Within WC, a (0 1 0) slab of HfTiN2 (Pmmn, #59) (film thickness 4.4 Å) is found to have a vacuum work function of 2.10 eV.
A (11-20) slab of Ru2BiO6 (P-31m, #162) (film thickness 5.2 Å) was studied in DFT (PBEsol), where its vacuum work function equals 5.37 eV.
A (1 0 0) slab of SrAg4 (I4/mmm, #139) (film thickness 6.4 Å) was studied in r2SCAN+SOC, where its vacuum work function equals 3.50 eV.
Within HSEsol, a (1 0 0) slab of Sc3Zn7Ga2 (C2/m, #12) (film thickness 4.2 Å) (remark: doubtful) is found to have a vacuum work function of 3.97 eV.
The (110) surface of MgLaAgIn (F-43m) (12.9 Å film) was studied in HSE03+SOC, where its vacuum work function equals 3.51 eV.
Within DFT-LDA, a (1 0 1) slab of Ti5GeSb2 (I4/mcm, #140) (film thickness 6.9 Å) is found to have a vacuum work function of 3.93 eV.
Within SCAN+rVV10, a (0 1 0) slab of TaIr2 (Cmmm, #65) (film thickness 18.0 Å) is found to have a vacuum work function of 5.29 eV.
Within DFT (PBEsol), the (110) surface of Mg2RhAu (P4/mmm) (13.7 Å film) is found to have a vacuum work function of 4.38 eV.
A (001) film of Fe2Pd8Au (about 12 Å thick (on the ordered crystal's own axes)) was studied in DFT (PBEsol), where its vacuum work function equals 4.63 eV.
The (001) surface of TaNbGe (Pnma) (4.2 Å film) was studied in r2SCAN+SOC, where its vacuum work function equals 4.47 eV.
Within DFT (PBEsol), a (1 0 1) slab of MnCo5 (P4/mmm, #123) (film thickness 11.9 Å) (remark: doubtful) is found to have a vacuum work function of 4.61 eV.
The (110) surface of Pd3CuGa2 (P4/mmm) (6.6 Å film) was studied in r2SCAN+SOC, where its vacuum work function equals 4.82 eV.
The (110) surface of LiTaCoAl (F-43m) (12.5 Å film) was studied in DFT (PBEsol), where its vacuum work function equals 3.56 eV.
A (0 0 1) slab of Ti5Ru6As (Immm, #71) (film thickness 12.9 Å) was studied in BEEF-vdW, where its vacuum work function equals 4.71 eV.
A (0 0 1) slab of V11Co (Immm, #71) (film thickness 6.1 Å) was studied in r2SCAN+rVV10, where its vacuum work function equals 4.94 eV.
A (0 1 0) slab of Ag5Cu4 (Fmm2, #42) (film thickness 11.8 Å) was studied in r2SCAN+SOC, where its vacuum work function equals 4.27 eV.
The (110) surface of Nb3Ru4Al (P4/mmm) (4.3 Å film) was studied in r2SCAN meta-GGA, where its vacuum work function equals 4.51 eV.
A (1 0 0) slab of IrPdGe (P4/nmm, #129) (film thickness 7.7 Å) was studied in DFT (PBEsol), where its vacuum work function equals 4.98 eV.
Within HSE06 hybrid DFT, a (0 0 1) slab of Ta6WMo5 (Immm, #71) (film thickness 20.3 Å) is found to have a vacuum work function of 4.72 eV.
A (1 1 0) slab of Sc4FeGa3 (P4/mmm, #123) (film thickness 11.3 Å) was studied in r2SCAN+rVV10, where its vacuum work function equals 3.96 eV.
A (1 1 0) slab of ZrPd2Ag (P4/mmm, #123) (film thickness 4.8 Å) was studied in vdW-DF-cx (remark: doubtful), where its vacuum work function equals 4.06 eV.
Within r2SCAN meta-GGA, a (1 0 0) slab of PbSnSe2 (Cmmm, #65) (film thickness 10.6 Å) (remark: doubtful) is found to have a vacuum work function of 4.20 eV.
A Ti-on-Cr substitution (next to 2 Br and 4 Te) in a sheet of Cr2Te2BrI (1-in-12 replacement) was studied in HSE06 hybrid DFT (remark: doubtful), where its vacuum work function equals 5.66 eV.
A (1 1 0) slab of YZn4Ga2 (Cmmm, #65) (film thickness 11.6 Å) was studied in DFT-LDA, where its vacuum work function equals 4.43 eV.
A (0 1 0) slab of Nb3Mo2Ru (Cmmm, #65) (film thickness 20.2 Å) was studied in DFT (PBEsol), where its vacuum work function equals 4.47 eV.
A (101) film of Pd4Si (about 9 Å thick, with silver in place of the outermost palladium) was studied in HSE06 hybrid DFT, where its vacuum work function equals 4.33 eV.
A (0 1 0) slab of Ca2Zn3In (Cm, #8) (film thickness 4.5 Å) was studied in optPBE-vdW, where its vacuum work function equals 3.48 eV.
A (110) film of Mn2CoZn (about 8 Å thick) was studied in DFT (PBEsol) (remark: doubtful), where its vacuum work function equals 4.51 eV.
A (100) film of BaRhPdSb2 (about 9 Å thick (on the ordered crystal's own axes), with Ir for the outermost Rh) was studied in mBEEF, where its vacuum work function equals 4.00 eV.
Within DFT (PBEsol), a (0001) slab of Pt3Pd (P6_3/mmc, #194) (film thickness 4.6 Å) is found to have a vacuum work function of 5.62 eV.
Within HISS+SOC, a (001) film of WMoIrAg (about 10 Å thick (on the ordered crystal's own axes), with Nb for the outermost Mo) is found to have a vacuum work function of 3.33 eV.
Within HSE06 hybrid DFT, a (1 0 0) slab of Y2RhSn (P2_1/m, #11) (film thickness 5.8 Å) is found to have a vacuum work function of 3.87 eV.